Formula	Symmetry	System	Method	Remark	Result
a C dangling bond (backed by three C, a C on a Si site of the top layer) near the interface of SiO2 on the polar faces of 4H-SiC (model 4)	-	0.9 Å into the 4H-SiC from interface 1, the Si face, (0001), of 4H-SiC against SiO2, total charge 0, reaction: C• + H2O → C-OH + H	r2SCAN+rVV10	one path at one site in one model; not checked against measurements	energy of the initial state relative to the neutral dangling bond alone and H2O in the gas -0.31 eV; energy of the transition state relative to the neutral dangling bond alone and H2O in the gas 1.92 eV; energy of the final state relative to the neutral dangling bond alone and H2O in the gas 1.21 eV
OH-terminated α-quartz SiO2(0001) with 9.7 OH nm⁻² as geminal silanols	-	Cl atom (bonded to Ta; Cl-Ta 2.26 Å) of intact adsorbed TaCl5, θ = 0.70 nm⁻²	r2SCAN ΔSCF on r2SCAN+rVV10 geometries	not checked against measurements	core-level Cl 2p3/2 binding-energy shift (relative to Cl bonded to Ta in gaseous TaCl5, 2.27 Å from its heavy neighbour) -0.96 eV; initial-state part of the Cl 2p3/2 shift (relative to Cl bonded to Ta in gaseous TaCl5, 2.27 Å from its heavy neighbour) -0.23 eV; final-state (screening) part of the Cl 2p3/2 shift (relative to Cl bonded to Ta in gaseous TaCl5, 2.27 Å from its heavy neighbour) -0.73 eV
IrLuSi	Pnma, orthorhombic	geometry optimized at the r²SCAN level, axis convention b < a < c	HSE06 + Boltzmann transport with a constant mean free path	the same calculation in r2SCAN missed its lab check; the mean Hall coefficient's sign depends on the scattering that is assumed	ordinary weak-field Hall coefficient at 295 K (negative if electron-like) (field along a) 5.55 ×10⁻¹⁰ m³/C; ordinary weak-field Hall coefficient at 295 K (negative if electron-like) (field along b) -2.25 ×10⁻¹⁰ m³/C; ordinary weak-field Hall coefficient at 295 K (negative if electron-like) (field along c) -18.0 ×10⁻¹⁰ m³/C; ordinary weak-field Hall coefficient at 295 K (negative if electron-like) (averaged over directions) -4.91 ×10⁻¹⁰ m³/C
pristine (101) facet of anatase TiO2	-	Cl atom (bonded to Ti of the surface) of the adsorbed product of the step HfCl4 → HfCl3* + Cl*, θ = 0.86 nm⁻²	PBEsol ΔSCF on r2SCAN+rVV10 geometries	its lab check passed, but had no case like this; the product may have lower forms	core-level Cl 2p3/2 binding energy (from the vacuum level of the adsorbate-free surface, calibrated to one measured line) 203.23 eV
the reaction CH3N(CH3)CH2CN(CH2)CH3* → CH3N(CH2)CCH2* + N(CH3)2* on Si-terminated NiSi2(111)	-	-	r2SCAN+rVV10//rev-vdW-DF2	not checked against measurements	reaction energy (each species adsorbed separately) -0.50 eV
Mo5Si3	I4/mcm	off-center C on Mo's site, the 16k Mo site	LAK + defect scattering theory	not checked against measurements	residual resistivity in the dilute limit (averaged over directions) 46.4 μΩ cm per at.%
substitutional N on the O site in amorphous In-Ga-O (In:Ga = 3:1)	-	O site originally coordinated by two Ga at 1.93 and 1.93 Å and one In at 2.13 Å	HSE06 hybrid DFT	a learned potential made the glass; not checked against measurements, and a related check on crystals missed; one site in one model	transition level above valence band (+1/-1) 1.90 eV
reaction RuCp2* → Ru(Cp)* + (Cp)* on Ru(10-11)	-	-	RPBE//rev-vdW-DF2	the saddle is mainly another motion than the bond's breaking	energy of the transition state relative to the gas-phase reactant 1.51 eV
bare alpha-Al2O3 (0001)	-	Ti atom (bonded to 4 O, and to 3 O of the surface) of intact adsorbed Ti(OiPr)4, θ = 0.73 nm⁻²	r2SCAN ΔSCF on r2SCAN+rVV10 geometries	not checked against measurements; less sure for a transition metal in a compound	initial-state part of the Ti 2p3/2 shift (relative to Ti bonded to 4 O in gaseous Ti(OiPr)4) 2.80 eV
F⁻-induced Ge–Si bond scission in the SiGe model cluster Ge(SiH3)(OH)2-SiH3 in water	-	1 further explicit water, etchant at 1 mol/L, associative path	LC-ωPBE-D3(BJ)/SMD//B3LYP-D4	this method missed its lab check; with so few waters the separated reactants lie too high, so the etchant seems too reactive	Gibbs energy of the product complex relative to the separated reactants (25 °C) 5.1 kJ/mol
non-crystalline InGaZnO4	-	In atom (neighbours O at 2.09, 2.17, 2.19, 2.20 and 2.20 Å; nearest metal Zn at 2.89 Å; 2.5 Å from the defect) at an O vacancy (charge +2; the missing O was bonded to 2 In and 1 Ga; nearest metals Ga at 2.4 Å, In at 2.5 Å, In at 2.5 Å, Ga at 3.0 Å and Zn at 3.1 Å)	r2SCAN meta-GGA	not checked against measurements; a learned potential made the glass; without the cell's charged background, about 0.2 eV higher per unit of positive charge; with the core hole its sign may differ	initial-state In 1s binding-energy shift (relative to its element's mean in the defect-free film) 0.49 eV; initial-state In 1s binding-energy shift (relative to the same atom without the defect) 0.55 eV
amorphous In-Ga-Zn oxide (In:Ga:Zn = 1:3:2)	-	Ga atom (bonded to 4 O at 1.80 to 1.88 Å) (the lower in coupling of 2 such), defect-free, quenched sample 4	r2SCAN with semicore states	such values missed their lab check; a learned potential made the glass	quadrupole coupling C_Q of ⁷¹Ga -12.3 MHz
polar orthorhombic (Pca21) HfO2 with Al on 6.25% of the cation sites and compensating vacancies on 1.56% of the O sites	-	(111) film at -1% biaxial strain, one quasi-random Hf30Al2O63 cell	r2SCAN+rVV10	not checked against measurements	lattice constant a 5.201 Å; lattice constant b 4.989 Å; lattice constant c 5.007 Å
oxygen vacancy in amorphous indium–gallium–zinc oxide (In:Ga:Zn atomic ratio 5:1:6)	-	mean value for oxygen positions surrounded by 1 In, 1 Ga and 1 Zn	r2SCAN meta-GGA	a learned potential made the glass; not checked against measurements	energy relative to the average O site (charge +2) 0.09 eV
(100)-oriented Si slab with a 2×1 reconstruction and every dimer atom singly terminated by Cl	-	one impact of a neutral 15 eV Ar atom, incident along the normal, aimed at a point 0.1 Å from the middle of the widest gap between the top atoms, on a line that passes 1.90 Å from Si 1.2 Å below the top and 0.15 Å from Si 2.5 Å below the top, slab at 0 K, depths below the host's highest atom, negative above it	r2SCAN molecular dynamics	the total energy wasn't well conserved; one trajectory, not a mean	kinetic energy of the projectile (at 48.4 fs) 13.61 eV; kinetic energy of the projectile (at 56.6 fs) 11.52 eV; kinetic energy of the projectile (at 71.4 fs) 3.28 eV; kinetic energy of the projectile (at 146.4 fs) 0.08 eV; kinetic energy of the projectile (at 314.4 fs) 0.19 eV; kinetic energy of the projectile (at 434.4 fs) 1.24 eV
gaseous IrCl3	-	-	r2SCAN-D4//ωB97X-D3(BJ)	strong spin-orbit coupling is left out	energy of the singlet relative to the triplet 32.8 kJ/mol
intermediate of the gas-phase reaction Hf(MeCp)2(CH3)2 + HOSiH2OSiH2OH → Hf(OSiH2OSiH2OH)(MeCp)(CH3)2 + MeCpH	-	singlet, whose only reacting bonds are the old H-O and the new Hf-O and the new H-C; path: direct proton transfer from the second OH; second reactant: a molecular model of a pair of neighbouring silanols; surface modeled: silica; MeCpH: 1-methylcyclopentadiene	r2SCAN-D4//ωB97X-D3(BJ)	not checked against measurements	enthalpy at 298 K relative to the separated reactants -58.3 kJ/mol
an O vacancy in amorphous In-Ga oxide (In:Ga = 1:1)	-	mean over O sites bonded to 1 In + 3 Ga	r2SCAN meta-GGA	a learned potential made the glass; not checked against measurements	energy relative to the average O site (charge +2) -0.23 eV
reaction Rh(C2H4)2(Cp)* → Rh(cyclo[CCHCHCHCH])(C2H4)2* + H* on Rh(111) precovered with 1.9 (Cp) per nm²	-	in-plane cell area 1.57 nm²	harmonic transition-state theory on rev-vdW-DF2	this method missed its lab check on clean surfaces' barriers; any barrier to entering the layer is left out; may be too fast, as any rise to the separated fragments isn't counted	log10 of the reaction probability per collision from the gas (300 °C, if the layer doesn't block it) 0.0
ζ-niobia	-	Sc-on-Nb substitution	HSE06 hybrid DFT	a further charge may be stable	highest stable charge 0.00 e; lowest stable charge -2 e
gaseous CF3COMe⁻	-	doublet, anion of: 1,1,1-trifluoroacetone	ωB97X-D3(BJ)	-	zero-point energy 1.589 eV
magnesia	-	Ag-on-Mg substitution, 1E20 defects/cc, defect charge -1, free-carrier scattering off	PBEsol (partly with r2SCAN force constants) + T-matrix and Boltzmann transport	the same calculation in r2SCAN missed its lab check on dopants that give free carriers	lattice thermal conductivity at 300 K (with only the defect's mass change) 44.2 W/(m K)
tetragonal lead titanium oxide	P4mm, tetragonal	interstitial Ru atom, using elemental reference phases for the atomic chemical potentials	rev-vdW-DF2 with HSE06 band edges	a lower state may be missing; not checked against measurements	formation energy with Fermi level in mid gap 2.83 eV; most stable charge with Fermi level in mid gap 0.00 e
non-crystalline In–Ga–Zn oxide with [In]:[Ga]:[Zn] = 2:2:1	-	O atom (bonded to 2 In and 1 Ga; 2.75 Å from the defect) at interstitial H (charge -1; as H on metal; nearest metals In at 1.9 Å, In at 1.9 Å, Zn at 3.0 Å, Ga at 3.3 Å and In at 3.4 Å)	r2SCAN meta-GGA	not checked against measurements; a learned potential made the glass; usually not the lowest form at this charge; without the cell's charged background, about 0.2 eV higher per unit of positive charge; with the core hole its sign may differ	initial-state O 1s binding-energy shift (relative to its element's mean in the defect-free film) 0.13 eV; initial-state O 1s binding-energy shift (relative to the same atom without the defect) -0.15 eV